Co3NiGe8 (#5), neutral interstitial Ge, 36-atom host supercell, chemical potentials taken from the elemental phases | DFT (LDA) (remark: doubtful: it includes the strain energy of another functional's geometry) | formation energy: 2.06 eV
NbMo4SSe9, neutral Mo-on-Se antisite (site 2 of 5) in a sheet, 30-atom cell, from the pure elements | vdW-DF-C09 (remark: doubtful: it includes the strain energy of another functional's geometry) | formation energy: 4.14 eV
PtNiSb4 (#10), neutral Ni-site vacancy, 24-atom host supercell, chemical potentials taken from the elemental phases | PET-OMat-S (machine-learned potential) | formation energy: 1.67 eV
CaHfAg2Sb4 (#99), neutral Sb-site vacancy (next to 2 Ca, 2 Hf and 6 Sb), 32-atom host supercell, chemical potentials taken from the elemental phases | DFT-PBEsol | formation energy: 0.54 eV
La2Pd4NiSb3 (#115), neutral Pd-site vacancy (site 2 of 3), 30-atom host supercell, chemical potentials taken from the elemental phases | optB88-vdW (remark: doubtful: it includes the strain energy of another functional's geometry) | formation energy: 0.82 eV
MgCdIn4O8 (#12), neutral In-site vacancy (4-fold site), 28-atom host supercell, chemical potentials taken from the elemental phases | DFT-r2SCAN | formation energy: 8.45 eV
Y3PtAl3Si2 (P-62m), neutral Y vacancy, 27-atom cell, from the pure elements | DFT-PBEsol | formation energy: 3.05 eV
Hf2InN (#194), neutral interstitial In, 32-atom host supercell, chemical potentials taken from the elemental phases | DFT-PBEsol | formation energy: 5.20 eV
In2Ga5As6Sb (#160), neutral O interstitial, 42-atom host supercell, chemical potentials taken from the elemental phases | DFT-r2SCAN | formation energy: -1.01 eV
Cr2FePt9 (#123), neutral Pt antisite on the Fe site, 48-atom host supercell, chemical potentials taken from the elemental phases | DFT-PBEsol | formation energy: 0.74 eV
NaLaTi2O6 (#146), neutral Ti antisite on the La site, 40-atom host supercell, chemical potentials taken from the elemental phases | DFT-r2SCAN | formation energy: 3.30 eV
Hf5C3Sn2 (#12), neutral Hf-site vacancy (site 3 of 3), 30-atom host supercell, chemical potentials taken from the elemental phases | DFT-PBEsol | formation energy: 4.97 eV
Ti2Mn2Co2GaAl (#115), neutral Al antisite on the Co site, 32-atom host supercell, chemical potentials taken from the elemental phases | TM (remark: doubtful: it includes the strain energy of another functional's geometry) | formation energy: 0.30 eV
ScHf4In5 (#123), neutral Sc-site vacancy, 40-atom host supercell, chemical potentials taken from the elemental phases | DFT-r2SCAN | formation energy: 1.09 eV
CuInW2O8 (P2), neutral W interstitial, 24-atom cell, from the pure elements | MS1 (remark: doubtful: it includes the strain energy of another functional's geometry) | formation energy: 4.20 eV
ordered CdSe0.375Te0.625 (#8), neutral Te-site vacancy (site 1 of 3), 32-atom host supercell, chemical potentials taken from the elemental phases | DFT-HSE06 (remark: doubtful: it includes the strain energy of another functional's geometry) | formation energy: 2.67 eV